DFT results

[r²SCAN] ZrTiSe2Te2, neutral selenium vacancy (V_Se) in a sheet, 36-atom cell: height between the outermost atoms = 3.593 Å, mean outward shift of the defect site's first shell of neighbours = 0.416 Å, largest shift of a host atom = 0.451 Å
[PBEsol] LaNiCu2 (001) surface [P-1], 18.0 Å film: work function = 4.2 eV
[PBEsol] SrRh2O6 [P-31m], platinum on the rhodium site (Pt_Rh), 1 in 6: density of states within about 0.4 eV of the Fermi level = 0.723 states/eV per atom, spin polarisation near the Fermi level = 0.08 %, net spin moment of the cell = 4.709 μB, largest spin moment on one atom = 0.456 μB
[HSE06] Mo12PtAg2Al [P2/m], neutral molybdenum-on-silver antisite (Mo_Ag) (site 1 of 2), 32-atom cell, from the pure elements (remark: doubtful: it includes the strain energy of another functional's geometry): defect formation energy = -1.6 eV
[PBEsol] PtNi2Cu3 [Cm], (010) surface, 5.2 Å film: work function = 4.8 eV
[r²SCAN] Ca4Ir2Rh2AlGa [C2]: density = 6.910 g/cm³, mean distance to the nearest neighbour = 2.696 Å, lattice constant a = 9.804 Å, lattice constant b = 5.725 Å, lattice constant c = 7.934 Å, β of the conventional cell = 113.9 °
[HSE06] Cs3Ag2I [C2/c]: density = 3.417 g/cm³, mean distance to the nearest neighbour = 3.904 Å, lattice constant a = 9.606 Å, lattice constant b = 16.62 Å, lattice constant c = 9.579 Å, β of the conventional cell = 109.6 °
[LDA] In2Ga4PAs5 [P3m1], lead on the indium site (Pb_In) (next to 1 As and 3 P), 25% Pb (remark: doubtful): net spin moment of the cell = 0.219 μB, largest spin moment on one atom = 0.088 μB
[HSE06] FrK2Au3Bi2 [R-3m]: elastic constant C44 = 12.31 GPa, Poisson's ratio (Hill average) = 0.281, longitudinal speed of sound in a polycrystal = 1.918 km/s, transverse speed of sound in a polycrystal = 1.059 km/s, elastic Debye temperature = 107.7 K
[r²SCAN+rVV10] Fe6Ga2Al [C2/m], neutral aluminum-on-iron antisite (Al_Fe) (next to 1 Al, 9 Fe and 4 Ga), 27-atom cell, from the pure elements (remark: doubtful: it includes the strain energy of another functional's geometry): defect formation energy = 0.2 eV
[vdW-DF3-opt1] K2CuIrH6 (11-20) surface [P-3m1], 8.4 Å film: theoretical band gap = 1.2 eV
[optPBE-vdW] PtPd5 [C2/m], (100) surface, 6.7 Å film: density of states within about 0.2 eV of the Fermi level = 2.393 states/eV per atom
[PBEsol] Cd3HgZnS5 [R3m], (11-20) surface, 6.1 Å film: surface energy = 0.4 J/m²
[rVV10] Zr2V3Cr [R-3m], tantalum on the vanadium site (Ta_V), 1 in 12: density of states within about 0.4 eV of the Fermi level = 1.414 states/eV per atom
[r²SCAN] HfSi2C3 (100) surface [Imm2], 4.8 Å film: ionization potential = 4.3 eV
[vdW-DF] K2BaMnV2O8 [P-3m1], neutral vanadium vacancy (Vac_V), 28-atom cell, from the pure elements (remark: doubtful: it includes the strain energy of another functional's geometry): defect formation energy = 8.2 eV
[PBEsol] Zr4Al [I4/m]: volume = 21 Å³ per atom
[optPBE-vdW] RuZnO4 [P2/c]: density of states within about 0.4 eV of the Fermi level = 0.651 states/eV per atom
[HSE06] Mo4BSi (101) surface [P4/mcc], 9.2 Å film: theoretical band gap = 0.0 eV
[OFR2] Hf6CrSn2 [P-62m]: energy of formation = -0.2 eV per atom
[HSE06] Ti3Ru2Pt (110) surface [P4/mmm], 8.8 Å film: density of states within about 0.2 eV of the Fermi level = 0.406 states/eV per atom
[r²SCAN+rVV10] Ga5As2Sb3 [I-4m2]: volume = 26 Å³ per atom
[r²SCAN+rVV10] HfNi4P2 [P42/mnm]: energy of formation = -0.8 eV per atom
[vdW-DF] YTaAl (100) surface [P4/nmm], 6.1 Å film: density of states within about 0.2 eV of the Fermi level = 1.351 states/eV per atom